First-principles data

bare W(110) versus amorphous Si3N4 with 4.3 NH2 and 4.3 NH per nm², initial uptake of HfCl4 after the inhibitor benzotriazole (100 Pa; a layer with a one-molecule gap in each cell wherever it stays), precursor at 10 Pa by transition-state theory on rev-vdW-DF2//r2SCAN+rVV10 (no better than guessing on published processes) (remark: this method missed its lab check on sticking probabilities; first steps on ideal surfaces, not a film's selectivity; one patch of a glass that a learned potential made; the limits are for a further step that takes 1 s or no time; the slab has a lower form; this approach missed its lab check on selectivity; uptake on Si3N4 is rough; uptake on W(110) may be too high) => lower limit of log10 of the uptake rate on W(110) over that on Si3N4 (150 °C) 1.9, lower limit of log10 of the uptake rate on W(110) over that on Si3N4 (250 °C) 2.6, lower limit of log10 of the uptake rate on W(110) over that on Si3N4 (350 °C) 3.1, upper limit of log10 of the uptake rate on W(110) over that on Si3N4 (150 °C) 7.5, upper limit of log10 of the uptake rate on W(110) over that on Si3N4 (250 °C) 6.8, upper limit of log10 of the uptake rate on W(110) over that on Si3N4 (350 °C) 6.6